Computed values

1. Mg3CdTe4 (P-43m), interstitial W, an ordered alloy: r2SCAN+rVV10 nearest-neighbour W–Te distance, charge state +3 2.98 Å, nearest-neighbour W–Cd distance, charge state 0 2.69 Å
2. InP (F-43m), ordered alloy with B on 1 of 8 In sites, neutral In7BP8 cell of symmetry F-43m, in tension along [111], other stresses relaxed: r2SCAN (remark: the structure may change to another form before the highest stress) energy relative to the unstrained structure at 5.3% tensile strain 21.7 meV/atom, energy relative to the unstrained structure at 7.8% tensile strain 34.6 meV/atom, energy relative to the unstrained structure at 10.3% tensile strain 53.7 meV/atom, energy relative to the unstrained structure at 12.8% tensile strain 79.1 meV/atom, energy relative to the unstrained structure at 15.3% tensile strain 109.8 meV/atom, energy relative to the unstrained structure at 17.8% tensile strain 144.7 meV/atom
3. polar o-phase (Pca21) Hf0.5Zr0.5O2 (001) film with 4 layers of metal ions and vacuum on both sides, 1 O²⁻ per 53 Å² in excess on the positive surface with an equal deficit on the negative surface, 1×2 cell, Hf and Zr occupying alternate planes, polar along c: r2SCAN+rVV10 (remark: not checked against measurements; it may have no barrier to the lower form; only metastable) ΔE above the lowest-energy configuration found for the same film 150 meV per cation, vacuum level difference between the polar faces (positive minus negative) -0.27 eV
4. gaseous MnMe(CO)4, name: tetracarbonyl(methyl)manganese: binary-encounter-Bethe (BEB) theory on G0W0 levels//ωB97X-D3(BJ) (remark: not checked against measurements) electron collisional ionisation rate coefficient in a Maxwellian plasma with kT_e = 2 eV 5e-16 m³/s, electron collisional ionisation rate coefficient in a Maxwellian plasma with kT_e = 3 eV 3.4e-15 m³/s, electron collisional ionisation rate coefficient in a Maxwellian plasma with kT_e = 5 eV 2.1e-14 m³/s, electron collisional ionisation rate coefficient in a Maxwellian plasma with kT_e = 10 eV 1.2e-13 m³/s